DFT results

Within r2SCAN molecular dynamics, one impact of a neutral 50 eV Ar atom on monolayer graphene in vacuum (incident at 55° from the normal, on a line that passes 1.92 Å from C at the top and 1.27 Å from C at the top, slab at 0 K, depths below the host's highest atom, negative above it) (remark: one trajectory, not a mean) is found to have an E$_{k}$(projectile) at t = 26.5 fs of 36.18 eV, an E$_{k}$(projectile) at t = 27.4 fs of 35.09 eV, an E$_{k}$(projectile) at t = 36.5 fs of 26.95 eV, an E$_{k}$(projectile) at t = 54.1 fs of 23.66 eV, an E$_{k}$(projectile) at t = 72.1 fs of 24.43 eV and an E$_{k}$(projectile) at t = 84.1 fs of 24.52 eV. Within r2SCAN molecular dynamics, one impact of a neutral 25 eV Ar atom on hydroxylated monoclinic HfO2(-111), with 2.3 terminal OH and 2.3 bridging OH per nm², after adding 6.1 HF per nm² (incident along the normal, aimed at a point 0.1 Å from the highest Hf atom, on a line that passes 1.56 Å from H 0.9 Å above the top and 1.62 Å from H 0.8 Å above the top, slab at 0 K, at the moment of the greatest force on the projectile) (remark: the total energy wasn't well conserved; one trajectory, not a mean) is found to have a projectile's kinetic energy of 11.82 eV.